DFT results

According to MS2, Ge<sub>2</sub>NbSi<sub>2</sub>Ti (F222) has a density of states N(E) averaged over approximately E<sub>F</sub> ± 0.2 eV of 0.271 states/eV per atom.
At the DFT (PBEsol) level, TiMoGe2Si2 (C2) (+2.4% biaxial strain in the (100) plane) shows a density of states N(E) averaged over approximately E<sub>F</sub> ± 0.2 eV of 0.446 states/eV per atom, an elastic strain energy of 16.33 meV/atom and a mean in-plane normal stress in the tension-positive convention of 7.567 GPa.
According to DFT (PBE), AlAuO<sub>6</sub>Sn<sub>2</sub> (Pmm2) (at 5 GPa) (remark: doubtful) has a density of states N(E) averaged over approximately E<sub>F</sub> ± 0.2 eV of 0.170 states/eV per atom.
At the DFT (PBEsol) level, Li6NBi (P-6m2) (on the lattice of Li6NSb) shows a density of states N(E) averaged over approximately E<sub>F</sub> ± 0.2 eV of 0.057 states/eV per atom.